Simulation summary

Calculations on SrMg2BiSb (space group Cmcm) with DFT-HSE06 (remark: doubtful: the cell and its end members may not have kept one structure) yield an energy of mixing from SrMg2Bi2 and SrMg2Sb2 in the I4/mmm structure of 1.362 meV/atom.

Calculations on orthorhombic Sr₂Mg₄BiSb₃ (space group Amm2, No. 38) with DFT-PBEsol (remark: doubtful: the cell and its end members may not have kept one structure) yield an energy of mixing from SrMg2Bi2 and SrMg2Sb2 in the I4/mmm structure of 0.893 meV/atom.